Computed values

SevenNet-l3i5 (machine-learned potential) predicts that MgLaNi$_{2}$P$_{2}$ in P$\bar{3}$m1 has a stiffness matrix element C44 of 54.45 GPa, a Poisson's ratio (Hill) of 0.333, a polycrystalline longitudinal sound velocity of 5.724 km s⁻¹, a transverse elastic wave velocity in the polycrystal of 2.862 km s⁻¹ and a Debye temperature derived from elastic moduli of 378.7 K.
r2SCAN gives LaLuCo$_{2}$Si$_{2}$ in Imma (uniaxially strained by +1.2% along [100]) an a-axis lattice constant of 5.501 Å, a b of 5.459 Å, a density of 7.263 g/cm3, a mean NN distance of 2.503 Å, a shortest La–X distance (X in the first shell) of 2.996 Å and a first-shell La bond distance (max.) of 3.965 Å.
optB88-vdW gives NiSn in P21/m (on the lattice of CuSn) a density of electronic states g(E) within roughly 0.2 eV on either side of the Fermi level of 0.631 states/eV per atom and an average Fermi velocity of 5.405 10⁵ m/s.
PBEsol predicts that CoPt4Ni in P4/mmm (+2.25% uniaxial strain along [100]) has a length of lattice vector c of 11.07 Å, a density of 18.09 g/cm3, a mean NN distance of 2.597 Å, a shortest Co–X distance (X in the first shell) of 2.605 Å, a first-shell Co bond distance (max.) of 2.761 Å and a strain averaged over the two transverse directions of -0.708 %.
r2SCAN gives KGeP in P3m1 a ΔH$_{f}$ of -0.4 eV/atom.
PBEsol+D3 predicts that Ga2SSe2 in Imm2 has an effective mass of electrons of 0.16 m_0.
PBEsol gives Ba$_{2}$Zn$_{3}$ in Immm a polycrystalline longitudinal sound velocity of 2.813 km s⁻¹, a transverse elastic wave velocity in the polycrystal of 1.504 km s⁻¹ and a Debye temperature derived from elastic moduli of 164.9 K.
HSE06+D3(BJ) predicts that 3R-MoSe$_{2}$ has a calculated lowest direct bandgap of 1.910 eV. Measurements on MoSe2 (P63/mmc) find a smallest direct gap of 1.57 eV (300 K, A exciton transition energy, exciton binding not added).